{"compound": "one H sitting in an O vacancy of amorphous Ga-Zn oxide having Ga:Zn = 1:1", "system": "average, 7 sites, each with 2 Ga + 1 Zn around it", "method": "hybrid DFT (HSE06)", "remark": "a learned potential made the glass; not checked against measurements", "easiest single-hop barrier for hydrogen migration among the metal cations, charge state +1 [eV]": 2.50}
{"compound": "one H sitting in an O vacancy of amorphous Ga-Zn oxide having Ga:Zn = 1:5", "system": "average of 6 sites, each coordinated by 4 Zn", "method": "hybrid DFT (HSE06)", "remark": "a learned potential made the glass; not checked against measurements", "Ea,min of the single hop from H on metal to hydroxyl, q = +1 [eV]": 1.46}
{"compound": "H_i in a-In-Ga-Zn-O (In:Ga:Zn = 1:3:6)", "system": "averaged over 6 sites with the hydroxyl O coordinated by 1 In and 2 Zn", "method": "hybrid DFT (HSE06)", "remark": "a learned potential made the glass; not checked against measurements", "lowest single-hop oxygen-to-oxygen proton migration barrier, charge +1 [eV]": 0.72}
{"compound": "interstitial H in amorphous Ga2O3", "system": "mean over 15 sites with 2 Ga around the site", "method": "hybrid DFT (HSE06)", "remark": "a learned potential made the glass; not checked against measurements; in r2SCAN it would probably ionise first at some sites", "easiest single-hop barrier for hydrogen migration among the metal cations, charge state -1 [eV]": 1.03}